DFT results

With DFT-LDA, we obtain for the (11-20) surface of BaIr (space group R-3m) (6.5 Å film) (remark: doubtful) a work function Φ of 1.82 eV. With DFT (PBEsol), we obtain for Mg$_2$NiSi(11$\bar{2}$0) (space group P6$_3$/mmc, no. 194) (4.1 Å thin film) a work function Φ of 3.86 eV. With r2SCAN+SOC, we obtain for Zr$_2$S$_3$(11$\bar{2}$0) (space group R$\bar{3}$, no. 148) (9.2 Å thin film) a work function Φ of 4.63 eV. With DFT (PBEsol), we obtain for VMo$_2$(001) (space group I4/mmm, no. 139) (9.2 Å thin film) a work function Φ of 4.14 eV. With r2SCAN meta-GGA, we obtain for a film with its surfaces parallel to the (001) planes of Mg$_4$PdBi (approximately 10 Å thick, indexed in the unit cell of the ordered structure) a work function Φ of 3.69 eV. With DFT (PBEsol), we obtain for a (001) film of YCoAl2 (about 14 Å thick) a work function Φ of 4.02 eV. Calculations on the (110) surface of HfZr4Ag (space group P4/mmm) (8.8 Å film) with r2SCAN+rVV10 yield a work function Φ of 3.94 eV. With mBEEF, we obtain for PdNi$_3$(110) (space group P4/mmm, no. 123) (7.3 Å thin film) a work function Φ of 4.83 eV. With DFT (PBEsol), we obtain for a film with its surfaces parallel to the (101) planes of WSi (approx. thickness 11 Å, C instead of the outermost Si) a work function Φ of 5.00 eV. With HISS, we obtain for K$_2$PdS$_2$(100) (space group Immm, no. 71) (5.4 Å thin film) a work function Φ of 2.54 eV. Calculations on YNiP$_2$(100) (space group I$\bar{4}$m2, no. 119) (5.7 Å thin film) with HSE06 hybrid DFT yield a work function Φ of 3.80 eV. With DFT (PBEsol), we obtain for the (001) surface of Ra2PdO3 (space group Immm) (13.5 Å film) a work function Φ of 2.05 eV. With DFT (PBEsol), we obtain for PdAuIn$_2$(110) (space group Fm$\bar{3}$m, no. 225) (9.4 Å thin film) a work function Φ of 4.52 eV. Calculations on a film with its surfaces parallel to the (110) planes of CaScZnGa (approx. thickness 7 Å, La instead of the outermost Ca) with r2SCAN meta-GGA yield a work function Φ of 3.13 eV. With vdW-DF3-opt2, we obtain for the (100) surface of CaRu2GeAs (space group I4mm) (4.2 Å film) a work function Φ of 4.47 eV. Calculations on Sc$_2$SeS(11$\bar{2}$0) (space group P6$_3$/mmc, no. 194) (7.3 Å thin film) with HSE06 hybrid DFT yield a work function Φ of 3.03 eV. Calculations on ScZnIn$_2$(001) (space group Cmcm, no. 63) (7.4 Å thin film) with HSE06 hybrid DFT yield a work function Φ of 3.90 eV. With DFT (PBEsol), we obtain for the (110) surface of Fe3CoNi (space group P4mm) (5.2 Å film) a work function Φ of 4.72 eV. Calculations on MgGa$_2$(0001) (space group P6$_3$/mmc, no. 194) (10.2 Å thin film) with optB88-vdW yield a work function Φ of 4.37 eV. With DFT (PBEsol), we obtain for the (11-20) surface of V2CSn MAX phase (space group P63/mmc) (6.2 Å film) a work function Φ of 4.05 eV. With DFT-LDA, we obtain for Cu$_2$SnS$_3$(010) (space group Imm2, no. 44) (22.8 Å thin film) a work function Φ of 5.04 eV. With r2SCAN meta-GGA, we obtain for Ca$_4$Ir(001) (space group I4$_1$/amd, no. 141) (8.1 Å thin film) a work function Φ of 2.74 eV. Calculations on Sr$_3$AgIn(001) (space group Cmcm, no. 63) (11.3 Å thin film) with DFT (PBEsol) yield a work function Φ of 2.92 eV. Calculations on IrZnIn$_2$(11$\bar{2}$0) (space group P6$_3$/mmc, no. 194) (11.1 Å thin film) with HSE12 yield a work function Φ of 4.42 eV. With DFT-LDA, we obtain for NpPt(010) (space group Cmcm, no. 63) (10.3 Å thin film) a work function Φ of 3.33 eV. Calculations on the (11-20) surface of La6RhCo2 (space group P-31m) (13.9 Å film) with DFT (PBEsol) yield a work function Φ of 2.66 eV. Calculations on Zr$_5$Cu$_2$Al(100) (space group I4/mmm, no. 139) (6.4 Å thin film) with r2SCAN meta-GGA yield a work function Φ of 3.70 eV. Calculations on Cs$_2$Ga$_3$(101) (space group I4/mmm, no. 139) (11.6 Å thin film) with DFT (PBEsol) yield a work function Φ of 1.45 eV. Calculations on V$_{11}$Co(001) (space group Immm, no. 71) (6.1 Å thin film) with HSE06 hybrid DFT yield a work function Φ of 4.89 eV. Calculations on CaZnGe(11$\bar{2}$0) (space group P6$_3$/mmc, no. 194) (6.4 Å thin film) with HSE06 hybrid DFT yield a work function Φ of 4.08 eV. With vdW-DF3-opt2, we obtain for a (100) film of PdCuGa (about 8 Å thick) a work function Φ of 4.76 eV. Calculations on Ga$_2$GeBi(110) (space group I$\bar{4}$2d, no. 122) (8.5 Å thin film) with r2SCAN meta-GGA (remark: doubtful) yield a work function Φ of 4.08 eV.